Formula  Space group  Case  measured  Functional  Result
GeSe  -  sheet, +3% biaxial strain in its plane  -  PBEsol  IP 4.78 eV
rutile germanium oxide  -  pressure: 5 GPa  GeO2 (tetragonal, P42/mnm) at ambient pressure: bulk modulus 259 GPa  PBE  bulk modulus 232 GPa
orthorhombic Ni$_{6}$In$_{2}$BiSb  #25  biaxially strained by -0.5% in the (100) plane  -  r2SCAN  length of lattice vector a 4.217 Å; b lattice parameter 5.137 Å; lattice parameter c 7.265 Å; ρ 9.629 g/cm3; average nearest-neighbour interatomic distance 2.495 Å; smallest first-neighbour distance of antimony 2.378 Å
Ni2AgSn  Fm-3m  -  -  LDA  DOS at E$_{F}$ 0.574 states/eV per atom; average Fermi velocity 6.145 10⁵ m/s